Calculated properties

Formula  Symmetry  Theory  Result  experiment
LuNb4Se8  P63/mmc, no. 194  r2SCAN+rVV10  ρ_calc 6.74 g/cc; energy above the convex hull of competing phases -8 meV atom⁻¹; cohesive energy 5.36 eV per atom; DOS(EF) 0.32 per eV per atom  -
YZnWO5  Pbam, no. 55  r²SCAN  ρ_calc 7.20 g/cc; energy above the convex hull of competing phases 64 meV atom⁻¹; cohesive energy 6.08 eV per atom  -
A-site-ordered perovskite LaCu3V4O12  -  r²SCAN  ρ_calc 6.07 g/cc; energy above the convex hull of competing phases 60 meV atom⁻¹; cohesive energy 5.70 eV per atom; DOS(EF) 0.32 per eV per atom  -
vacancy-ordered double perovskite potassium hexachlorotitanate  -  r2SCAN+rVV10  ρ_calc 2.48 g/cc; energy above the convex hull of competing phases -80 meV atom⁻¹; cohesive energy 3.78 eV per atom  density 2.4 g/cm³ (298 K)
LiBiS2  C2/c, no. 15  r2SCAN+rVV10  ρ_calc 5.45 g/cc; energy above the convex hull of competing phases 5 meV atom⁻¹; cohesive energy 3.43 eV per atom  -
B6AsP5  P3m1, no. 156  r²SCAN  ρ_calc 3.40 g/cc; energy above the convex hull of competing phases 30 meV atom⁻¹; cohesive energy 5.14 eV per atom  -
Ba10V6O25  P-6, no. 174  r2SCAN+rVV10  ρ_calc 4.69 g/cc; energy above the convex hull of competing phases 39 meV atom⁻¹; cohesive energy 6.13 eV per atom  -
Ca3Ge2  P4/mbm  r²SCAN  ρ_calc 3.29 g/cc; energy above the convex hull of competing phases 79 meV atom⁻¹; cohesive energy 3.47 eV per atom; DOS(EF) 0.48 per eV per atom  -
K3Nb3O6(BO3)2  Pmc21, no. 26  r²SCAN  ρ_calc 3.82 g/cc; energy above the convex hull of competing phases -10 meV atom⁻¹; cohesive energy 6.16 eV per atom  -
Pb3BiTe4  Pm-3m, no. 221  r2SCAN+rVV10  ρ_calc 8.17 g/cc; energy above the convex hull of competing phases 55 meV atom⁻¹; cohesive energy 3.10 eV per atom; DOS(EF) 0.39 per eV per atom  -
CsAlTe2  I-42d, no. 122  r2SCAN+rVV10  ρ_calc 4.43 g/cc; energy above the convex hull of competing phases 53 meV atom⁻¹; cohesive energy 3.32 eV per atom  -
Rb2Sc2HfO6  P63/mcm, no. 193  r²SCAN  ρ_calc 5.07 g/cc; energy above the convex hull of competing phases 31 meV atom⁻¹; cohesive energy 6.19 eV per atom  -
FeSi-type rhenium monosilicide  -  r²SCAN  ρ_calc 13.14 g/cc; energy above the convex hull of competing phases 53 meV atom⁻¹; cohesive energy 6.31 eV per atom; DOS(EF) 0.62 per eV per atom  density 13.07 g/cm³ (FeSi type)
NaMg3Ga3Te8  P-4, no. 81  r²SCAN  ρ_calc 4.38 g/cc; energy above the convex hull of competing phases 46 meV atom⁻¹; cohesive energy 2.92 eV per atom  -
Li2Co3O6  P-3m1  r2SCAN+U+rVV10  ρ_calc 5.14 g/cc; energy above the convex hull of competing phases 70 meV atom⁻¹  -
ZrSn2O4  P21/c  r2SCAN+rVV10  ρ_calc 5.91 g/cc; energy above the convex hull of competing phases 54 meV atom⁻¹; cohesive energy 5.88 eV per atom  -
Ho2ScOs7B2  R3m, no. 160  r²SCAN  ρ_calc 15.67 g/cc; energy above the convex hull of competing phases 113 meV atom⁻¹; DOS(EF) 0.77 per eV per atom  -
Sc2Se3  Fddd  r2SCAN+rVV10  ρ_calc 4.55 g/cc; energy above the convex hull of competing phases -99 meV atom⁻¹; cohesive energy 5.27 eV per atom  density 4.55 g/cm³ (Sc2S3 type, orthorhombic, 298 K), cohesive energy 4.91 eV per atom (heats of formation)
BaSr2La2YTe6  P-3m1, no. 164  r2SCAN+rVV10  ρ_calc 5.69 g/cc; energy above the convex hull of competing phases 30 meV atom⁻¹; cohesive energy 4.71 eV per atom; DOS(EF) 0.35 per eV per atom  -
LiLa2FeO6  Pmna, no. 53  r2SCAN+U  ρ_calc 6.30 g/cc; energy above the convex hull of competing phases 109 meV atom⁻¹; DOS(EF) 0.08 per eV per atom  -
Ni5AlGe  P4/mmm, no. 123  r²SCAN  ρ_calc 7.85 g/cc; energy above the convex hull of competing phases 65 meV atom⁻¹; cohesive energy 4.69 eV per atom; DOS(EF) 0.62 per eV per atom  -
Y2CI2  P-3c1, no. 165  r2SCAN+rVV10  ρ_calc 5.34 g/cc; energy above the convex hull of competing phases 7 meV atom⁻¹; cohesive energy 5.06 eV per atom  -
Ba7ZnIr8F48  P1  r²SCAN  ρ_calc 6.32 g/cc; energy above the convex hull of competing phases 20 meV atom⁻¹; cohesive energy 4.41 eV per atom  -
MgSi2C2  R-3m, no. 166  r²SCAN  ρ_calc 3.09 g/cc; energy above the convex hull of competing phases 89 meV atom⁻¹; cohesive energy 5.41 eV per atom  -